DFT results

Within LDA, a 2D sheet of HfZrS2Te2 in Pm, #6 (layer count 1) (remark: doubtful) is found to have a density of electronic states g(E) within roughly 0.2 eV on either side of the Fermi level of 0.207 states/eV per atom. Within PBE, a 2D sheet of CrTaSe4 in Pmn21, #31 (layer count 1) is found to have a density of electronic states g(E) within roughly 0.2 eV on either side of the Fermi level of 0.283 states/eV per atom, a spin polarization around the Fermi energy of 8.71 % and a max. atomic spin moment ms of 3.079 μB. Within r2SCAN, the (11-20) surface of Ca2N in R-3m (3.6 Å film) is found to have a density of electronic states g(E) within roughly 0.2 eV on either side of the Fermi level of 0.362 states/eV per atom. Within LDA, the (100) surface of In2GaTe3 in Immm (8.7 Å film) is found to have a density of electronic states g(E) within roughly 0.2 eV on either side of the Fermi level of 0.428 states/eV per atom. Ru3Pt in Pm-3m, #221 was studied in PBEsol, where its density of electronic states g(E) within roughly 0.2 eV on either side of the Fermi level equals 0.987 states/eV per atom and its Fermi-surface average of vF equals 6.135 10⁵ m/s. Pt2Si in P-62m was studied in PBEsol, where its density of electronic states g(E) within roughly 0.2 eV on either side of the Fermi level equals 0.203 states/eV per atom. rocksalt ZrN(0 0 1) surface in Fm-3m, #225 (20.4 Å thick layer) was studied in WC, where its density of electronic states g(E) within roughly 0.2 eV on either side of the Fermi level equals 0.338 states/eV per atom. Mn3Pd2Au(0 1 0) surface in Cmmm, #65 (12.0 Å thick layer) was studied in PBEsol, where its density of electronic states g(E) within roughly 0.2 eV on either side of the Fermi level equals 0.654 states/eV per atom, its spin polarization around the Fermi energy equals -67.97 % and its max. atomic spin moment ms equals 4.114 μB. Within PBEsol, the (001) surface of PdNiSi2 in P21/m (5.8 Å film) is found to have a density of electronic states g(E) within roughly 0.2 eV on either side of the Fermi level of 0.541 states/eV per atom. Within PBE, Ru2PtNi(0 1 0) surface in C2/m, #12 (8.1 Å thick layer) is found to have a density of electronic states g(E) within roughly 0.2 eV on either side of the Fermi level of 1.722 states/eV per atom. CoRu(1 1 0) surface in P4/mmm, #123 (7.2 Å thick layer) was studied in PBEsol, where its density of electronic states g(E) within roughly 0.2 eV on either side of the Fermi level equals 1.548 states/eV per atom and its spin polarization around the Fermi energy equals -3.68 %. Within rev-vdW-DF2, AgCu2Sn(11-20) surface in P-6m2, #187 (8.1 Å thick layer) (remark: doubtful: the cells may differ in a second way, such as a distortion that only some of them made, so their differences needn't come from the stated change) is found to have a density of electronic states g(E) within roughly 0.2 eV on either side of the Fermi level of 0.295 states/eV per atom. Within PBE, AlCu(11-20) surface in R-3m, #166 (7.0 Å thick layer) is found to have a density of electronic states g(E) within roughly 0.2 eV on either side of the Fermi level of 0.330 states/eV per atom. NbW2 in Fmmm was studied in PBE, where its density of electronic states g(E) within roughly 0.2 eV on either side of the Fermi level equals 0.457 states/eV per atom and its Fermi-surface average of vF equals 7.869 10⁵ m/s. TiTaN(1 0 0) surface in Cmmm, #65 (14.0 Å thick layer) was studied in PBE, where its density of electronic states g(E) within roughly 0.2 eV on either side of the Fermi level equals 0.710 states/eV per atom. L12 ScIr3(1 1 1) surface (4.5 Å thick layer) was studied in PBEsol, where its density of electronic states g(E) within roughly 0.2 eV on either side of the Fermi level equals 1.063 states/eV per atom.